DFT results

Compound & Symmetry & Theory & Result \\
\hline
Sr$_{2}$MgAg$_{2}$Zn & No. 72 & r2SCAN & theoretical band gap 0.0 eV \\
CuZn2IrO6 & P21/c & r2SCAN shifted to the HSE06 gap & theoretical onset–gap separation (E$_{onset}$ − E$_{gap}$) 0.05 eV; photon energy hν at the 10 per micron onset of direct absorption 1.46 eV; α at 589 nm (direct transitions only) 41 per μm; ideal solar cell efficiency for a 0.5 μm thick absorber with direct absorption only 31.5 % \\
Bi$_{3}$O$_{4}$Br & No. 52 & r2SCAN & average atomic basin volume of bismuth from Bader analysis 21.1 Å3; average atomic basin volume of oxygen from Bader analysis 15.0 Å3; average atomic basin volume of bromine from Bader analysis 35.7 Å3 \\
C7H12N2O3 & P-1 & r2SCAN+rVV10 shifted to the HSE06 gap & photon energy hν at the 1 per micron onset of direct absorption 5.89 eV; theoretical onset–gap separation (E$_{onset}$ − E$_{gap}$) 0.23 eV; photon energy hν at the 10 per micron onset of direct absorption 6.48 eV; α at 589 nm (direct transitions only) 0.00 per μm; ideal solar cell efficiency for a 0.5 μm thick absorber with direct absorption only 0.0 % \\
Ca$_{3}$Ni$_{2}$Ge$_{4}$ & No. 12 & r2SCAN & resistivity–mean free path product along the worst axis 41.5 ×10⁻¹⁶ Ω m² \\
Ga$_{2}$Al$_{2}$Sn & No. 139 & r2SCAN & real relative permittivity (n² − k²) at 633 nm -35; Im(ε) at 633 nm 50 \\
YICl$_{2}$ & No. 12 & r2SCAN+rVV10 & Y–Cl nearest-neighbor distance 2.64 Å; Y–I nearest-neighbor distance 3.02 Å \\
C$_{12}$H$_{8}$N$_{2}$O$_{4}$S & No. 15 & r2SCAN+rVV10 & cell volume per atom 10 Å3/atom \\
Ra$_{2}$UPuO$_{6}$ & No. 225 & HSE06 & largest magnitude of the magnetisation integrated over one Pu-centred atomic sphere 4.32 μ_B; largest magnitude of the magnetisation integrated over one U-centred atomic sphere 0.92 μ_B \\
6H-lead iodide & - & r2SCAN+rVV10 & average atomic basin volume of lead from Bader analysis 26.8 Å3; average atomic basin volume of iodine from Bader analysis 49.7 Å3 \\
AgCo$_{3}$Pd$_{2}$Se$_{8}$ & No. 160 & r2SCAN & real relative permittivity (n² − k²) at 633 nm 4.8; Im(ε) at 633 nm 18 \\
C7H9AuCl2N & C2/m & HSE06 & theoretical band gap 2.4 eV \\
LaNi$_{2}$Si & No. 63 & r2SCAN & volume-normalized absorption cross section of a small nanosphere in water (400–700 nm) 19 μm²/μm³; volume-normalized absorption cross section of a small nanosphere in water (700–1350 nm) 6.3 μm²/μm³ \\
TlSrNbS$_{4}$ & No. 11 & r2SCAN+rVV10 & energy separation between the two highest valence bands 0.01 eV \\
Li$_{4}$Ce$_{3}$Ge$_{4}$ & No. 71 & r2SCAN & resistivity–mean free path product along the worst axis 80.6 ×10⁻¹⁶ Ω m² \\
Ca2Pd4Sb3 & Cmce & r2SCAN & Pd–Sb nearest-neighbor distance 2.69 Å; Ca–Pd nearest-neighbor distance 3.03 Å \\